Formula & System & Method & Remark & C_Q (e²qQ/h) of ¹⁷O [MHz] \\
\hline
low-density a-InGaZnO4 (ρ = 5.53 g/cm³) & O atom (bonded to 1 Ga and 2 Zn at 1.85 to 1.97 Å), quenched structure 3, no defects & LAK on r2SCAN geometries & such values missed their lab check; a learned potential made the glass & 4.57 \\